DFT results

| compound | system | functional | result |
|---|---|---|---|
| H* + SiF* → Si* + HF* on Rh(100) | - | rev-vdW-DF2 | fluorine-silicon distance in the activated complex (bond being broken) 1.99 Å; transition-state F–H distance for the bond being formed 1.11 Å; absolute value of the transition-state imaginary frequency, frozen slab 658 cm^-1; net adsorbate charge at the transition state from Bader analysis 0.86 e; zero-point vibrational energy correction to the forward reaction barrier -0.04 eV |
| the reaction SiF* → F* + Si* on Si-terminated tetragonal WSi2(112) precovered with 4.8 Cl per nm² | 1.24 nm² cell | rev-vdW-DF2 | fluorine-silicon distance in the activated complex (bond being broken) 1.99 Å; absolute value of the transition-state imaginary frequency, frozen slab 118 cm^-1; net adsorbate charge at the transition state from Bader analysis -0.58 e; zero-point vibrational energy correction to the forward reaction barrier -0.03 eV |